Crystal; Space group; System; Theory; Remark; Result
Ta (tantalum metal); Im-3m; free-standing (110) slab, 0.94 nm thick,, 4 monolayers; PBEsol + non-self-consistent spin-orbit coupling on rescaled r2SCAN geometries; -; density of states at the Fermi level 1.32 states/(eV atom)
amorphous RhAl; -; melt-quenched; r2SCAN on PBEsol geometries; a learned potential made the glass; "N(E_F) 0.42 states/(eV atom); energy above the Pm-3m crystal 0.381 eV/atom"